Simulation summary

Calculations on SrAlSi5O2N7 in P1 with HSE06 hybrid DFT yield a calculated band gap of 4.8 eV.

Calculations on Mn6O6TeF6 in R-3 with r2SCAN meta-GGA yield a calculated band gap of 1.8 eV.